Computed values

Formula	System	Method	Remark	Result
O3/Ru(0001) precovered with dmbd at a density of 1.3 nm⁻²	1.59 nm² cell, dmbd: 2,3-dimethylbutadiene	r2SCAN+rVV10//rev-vdW-DF2	the same calculation in rev-vdW-DF2 missed its lab check on clean surfaces; includes a transfer of charge that depends on the cell, and is probably overstated; an adsorbed state may be short-lived; only a state on top of the layer, and a chemisorbed one may have been missed; it may split as it lands	adsorption energy E_ads (negative = bound) -0.91 eV
HCOOH adsorbed on Ir(211) precovered with 1.6 hfac per nm²	1.82 nm² cell, hfac: hexafluoroacetylacetonate	RPBE//rev-vdW-DF2	the same calculation in rev-vdW-DF2 missed its lab check on clean surfaces	adsorption energy E_ads (negative = bound) -0.65 eV
Mo(PhEt)2 adsorbed on Mo(321) precovered with 7.8 H per nm²	1.67 nm² cell, PhEt: ethylbenzene	optB88-vdW//rev-vdW-DF2	the same calculation in rev-vdW-DF2 missed its lab check on clean surfaces; an adsorbate's ring lies on the surface, and has nearly left its metal	adsorption energy E_ads (negative = bound) -4.64 eV; ΔΔE_ads vs. clean surface (positive = weaker binding) 0.89 eV
F2 on hydroxylated monoclinic HfO2(001) with 7.6 bridging OH per nm²	intact molecule, surface coverage 0.95 nm^-2	HSE06-D3//r2SCAN+rVV10	not checked against measurements; at best metastable, as a reacted form is lower in r2SCAN+rVV10	adsorption energy (negative if bound) 0.00 eV
RhCp(CO)2 adsorbed on Rh(211) precovered with 1.7 (Cp) per nm²	1.78 nm² cell	rev-vdW-DF2	this method missed its lab check on clean surfaces; the layer rearranges into a higher form than its reference, and a lower one may exist; an adsorbate's ring lies on the surface, and has nearly left its metal; the search may have missed a lower arrangement of the layer	adsorption energy E_ads (negative = bound) -4.17 eV
Si2Cl6 on OH/H-terminated Ge(100)-(2×1), one of each per dimer, with the OH groups all on one side of the dimer row	intact molecule, surface coverage 0.78 nm^-2	HSE06-D3//r2SCAN+rVV10	not checked against measurements; partly dissociated, with a bond stretched by over 18%	adsorption energy (negative if bound) -0.92 eV